{"compound": "[Hf(C5H7O2)(OH)(H2O)4]2+ in water", "system": "pentagonal bipyramidal, singlet, ligand bound by 2 carbonyl O; ligand, in any protonation state: acetylacetonate", "method": "B3LYP-D4/C-PCM with 12 explicit outer waters", "mean bond length from Hf to the ligand's carbonyl O [Å]": 2.142, "average hafnium–hydroxide bond distance [Å]": 2.014, "⟨r(Hf–OH2)⟩ [Å]": 2.224, "H-bond count with outer waters (solute as donor)": 9, "number of HOH···solute hydrogen bonds from the outer waters": 1}